With r2SCAN meta-GGA, we obtain for CaPdPt2B (P4/mmm, #123) an electronic DOS at the Fermi energy of 0.45 per eV per atom.

Calculations on Sc2Cu2Sn (P4/mbm) with r2SCAN meta-GGA yield an electronic DOS at the Fermi energy of 0.41 per eV per atom.

With r2SCAN meta-GGA, we obtain for CoPd3 (P6_3/mmc, #194) an electronic DOS at the Fermi energy of 1.05 per eV per atom.

With r2SCAN meta-GGA, we obtain for Y2Sc3Ge4 (Pnma, #62) an electronic DOS at the Fermi energy of 0.47 per eV per atom.

With r2SCAN meta-GGA, we obtain for ScRuGa2 (Fm-3m, #225) an electronic DOS at the Fermi energy of 0.41 per eV per atom.

Calculations on Pt3Ga2S2 (R-3m, #166) with r2SCAN meta-GGA yield an electronic DOS at the Fermi energy of 0.32 per eV per atom.

With r2SCAN meta-GGA, we obtain for Sc2AuC (P6_3/mmc, #194) an electronic DOS at the Fermi energy of 0.50 per eV per atom.

With r2SCAN+rVV10, we obtain for YZrTe3 (C2/m, #12) an electronic DOS at the Fermi energy of 0.50 per eV per atom.